Calculated properties

At the TASK level, C on O's site with added H near the interface of amorphous SiO2 on amorphous InGaZnO4 (2.2 Å into the amorphous InGaZnO4 from interface 2) (remark: one site in one model; the glass itself may hold the carrier; the passivant doesn't stay bonded at the defect; includes a wider rearrangement of the stack; an unsure charge correction; the same calculation in HSE06 missed its lab check) shows a Fermi level above the amorphous InGaZnO4 VBM at which charge states +7 and -1 have equal formation energy of 1.99 eV.